monoclinic In₄N₃As in Pm by r2SCAN+SOC → volume 18.3 Å³ per atom
kesterite Cu2ZnSnSe4 in I-4, at 3 GPa by GW (G0W0 from r2SCAN) → theoretical E_gap 0.37 eV; vs experiment: Cu2ZnSnSe4 (kesterite, I-4) at ambient pressure: band gap 1.05 eV (300 K, direct)